Calculated properties

When Pt$_{2}$Al$_{3}$ (P$\bar{3}$m1) is calculated with PBEsol, the volume is 15.9 Å³/atom.
When ZrTi$_{2}$NbN$_{4}$ (P4mm) is calculated with r2SCAN, the bulk modulus B$_{0}$ is 283 GPa.
When AlNiBN (P4/nmm) is calculated with PBEsol, the ρ$_{calc}$ is 4.983 g/cm^3, the average nearest-neighbor distance is 1.676 Å, the unit cell dimension a is 3.368 Å, the c-axis lattice parameter is 6.493 Å and the average nearest-neighbor distance at the 13-coordinate Al site is 2.479 Å.
We ran PBEsol on ZnSe (-2% biaxial strain parallel to (111)) and found that its unit cell dimension a is 5.581 Å, its ρ$_{calc}$ is 5.519 g/cm^3, its average nearest-neighbor distance is 2.413 Å, its shortest center-to-vertex distance in the Zn coordination polyhedron is 2.413 Å, its longest center-to-vertex distance in the Zn coordination polyhedron is 2.430 Å and its strain perpendicular to the (111) plane is 1.374 %. Experiment gives unstrained ZnSe (F-43m) a = 5.67 Å (298 K). Experiment gives unstrained ZnSe (stilleite, cubic, F-43m) a density of 5.263 g/cm³ (298 K, X-ray cell volume).
When YGaN$_{2}$ (P3m1) is calculated with HSE06@PBE, the computed lowest direct bandgap is 2.241 eV.
When K$_{2}$Te (Fm$\bar{3}$m) ([001] axis strained by +2%, remaining dimensions unchanged) is calculated with SCAN (remark: doubtful), the m$_{h}$* (harmonic average over directions) is 6.183 m₀.
We ran PBEsol on Zr$_{2}$RuC (P6$_{3}$/mmc) and found that its minimum optical phonon frequency ω$_{min}$ at the Γ point (imaginary modes negative) is 54.68 cm⁻¹, its basal-plane ρ$_{e}$-ph at 300 K is 77.97 uOhm cm, its c-axis electron-phonon resistivity at 300 K is 45.96 uOhm cm, its λ$_{ep}$ is 1.359 and its electron mean free path at 300 K is 2.089 nm.
When AuCuSn$_{2}$ (P$\bar{3}$m1) is calculated with r2SCAN, the volume is 20.6 Å³/atom.